Calculated properties

YGaI4 (C2/m); r2SCAN+rVV10; orientationally averaged effective hole mass (harmonic average) 0.508 m₀